First-principles data

At the MACE-MPA-0+D3(BJ) (machine-learned potential) level, Sc4O4I3Br (Cm) shows a V/N of 21.1 A^3/atom.
According to sX-LDA, Zn2STe (P3m1) (+3% uniaxial strain along [0001]) has a calculated bandgap of 0.78 eV. In experiments on unstrained ZnS0.5Te0.5 (alloy), the band gap is 2.36 eV.
At the PET-OMAD-S (machine-learned potential) level, MgZnAl (P-62m) shows a V/N of 17.5 A^3/atom.
At the DFT-LDA level, RbLiCdS2 (P3m1) shows a calculated bandgap of 1.50 eV.
At the HSE06 hybrid DFT level, SiGe7 (P-4m2) shows a calculated bandgap of 0.82 eV.
According to PBEsol on HSE06 bands with spin–orbit coupling, BeZnSe2 (P-4m2) (+2% [001] uniaxial strain) (remark: doubtful) has a directionally averaged electron mobility at 300 K of 456.0 cm² V⁻¹ s⁻¹, an electron mobility along the stress direction at 300 K of 415.6 cm² V⁻¹ s⁻¹, a mean transverse electron mobility (⊥ to the loading axis, 300 K) of 476.2 cm² V⁻¹ s⁻¹, an orientation-averaged mobility of holes at 300 K of 130.3 cm² V⁻¹ s⁻¹, a 300 K mobility of holes in the loading direction of 105.9 cm² V⁻¹ s⁻¹ and a mean hole mobility transverse to the applied stress at 300 K of 142.5 cm² V⁻¹ s⁻¹.
At the DFT-LDA level, YMoN3 (Pmc21) (remark: doubtful: it includes the strain energy of another functional's geometry) shows a formation energy from the elements of -1.24 eV atom⁻¹.
At the r2SCAN meta-GGA level, GaAl2BN4 (P3m1) shows a direction-averaged hole mass mh (harmonic mean) of 0.744 m_0.
According to HSE06 hybrid DFT, PbZnS2 (Pmn21) has a lowest zone-centre optic mode frequency (negative when imaginary) of 30.84 cm^-1.
According to rVV10, AlAsSiSe (P3m1) has a calculated bandgap of 0.79 eV.
At the HSE06 hybrid DFT level, Mg6ZnSe3Te4 (R3m) shows a theoretical density of 3.811 g/cm3, a mean nearest-neighbour distance of 2.639 Å, a lattice constant a of 4.380 Å, a cell length c of 75.41 Å and an average distance from the Zn site to its 4 nearest neighbors of 2.629 Å.
According to LAK, In2GaAlSb4 (Pm) has a formation energy from the elements of -0.28 eV atom⁻¹.
At the LDA+SOC level, ZrPtGe (F-43m) shows a calculated bandgap of 1.07 eV.
According to HSE06 hybrid DFT, Al3Ga2Sb2As3 (Cm) (+1% biaxial strain parallel to (001), zero out-of-plane strain) has a calculated bandgap of 1.52 eV.
According to r2SCAN meta-GGA, MnSiO3 (R-3) (ε_biax = -0.8% in the (0001) plane) (remark: without LO-TO splitting) has a highest phonon wavenumber at q = 0 (without LO–TO splitting) of 799 cm^-1.
According to WC, SrMg5 (F-43m) has an electronic density of states near the Fermi level (within about 0.2 eV) of 0.555 states/eV per atom.
According to PET-MAD-S 1.6 (machine-learned potential), NaCaLaF6 (P3) has a V/N of 13.2 A^3/atom.
According to HSE06 hybrid DFT, BaAgZn2 (R-3m) has a formation energy from the elements of -0.19 eV atom⁻¹.
At the r²SCAN+D3(BJ) level, Zr3SSe5 (P3m1) (+2% biaxial strain parallel to (0001), zero out-of-plane strain) (remark: without LO-TO splitting) shows a highest phonon wavenumber at q = 0 (without LO–TO splitting) of 300 cm^-1.
At the DD-r²SCANH level, ScKTe2 (P-421m) shows a calculated smallest valence-to-conduction band gap at the same k-point of 1.707 eV.
At the DFT (PBEsol) level, SrCa2Te3 (P-3m1) shows a direction-averaged hole mass mh (harmonic mean) of 0.309 m_0, a Hill-averaged shear modulus GH of 24.15 GPa, a Young's modulus (Voigt–Reuss–Hill average) of 60.04 GPa, an elastic constant C11 of 69.04 GPa and an elastic constant C12 of 20.21 GPa.
At the r2SCAN meta-GGA level, NbTaC (P21/m) shows a formation energy from the elements of -0.68 eV atom⁻¹.
At the DFT (PBEsol) level, CaSnP2O8 (C2/m) (remark: doubtful) shows a direction-averaged hole mass mh (harmonic mean) of 1.886 m_0.
At the MACE-MPA-0 (machine-learned potential) level, PtCu6Zn (P4/mmm) (remark: without LO-TO splitting) shows a highest phonon wavenumber at q = 0 (without LO–TO splitting) of 221 cm^-1.
At the HSE06 hybrid DFT level, K3TaS4 (I-43m) shows a formation energy from the elements of -1.36 eV atom⁻¹.
At the PET-OMat-S (machine-learned potential) level, Zr4AgGa (I422) shows a lowest zone-centre optic mode frequency (negative when imaginary) of 81.32 cm^-1.
At the HSE06 hybrid DFT level, Pb4SSe2Te (R3m) (ε_biax = +1.5% in the (11-20) plane) shows a cell length c of 43.65 Å, a theoretical density of 7.812 g/cm3, a mean nearest-neighbour distance of 2.978 Å, a shortest S–X distance (X in the first shell) of 2.876 Å, a distance from sulfur to the furthest atom in its first coordination sphere of 3.233 Å and a lattice strain perpendicular to the (11-20) planes of -0.964 %.
At the AFQMC level, SiN (Pnnm) shows a cohesive energy per atom of 5.780 eV atom⁻¹.
According to SevenNet-l3i5 (machine-learned potential), CsRb2InBr3Cl (Pm) (ε_biax = +1.6% in the (001) plane) has a V/N of 42.7 A^3/atom.
According to r2SCAN meta-GGA, MgScIrNi (F-43m) has a V/N of 15.2 A^3/atom.
According to DFT (PBEsol), Ca4Mg2Sb3As (Cm) has a B0 of 39 GPa.
According to r2SCAN meta-GGA, In2SbBi (I-42d) has a lowest zone-centre optic mode frequency (negative when imaginary) of 30.18 cm^-1.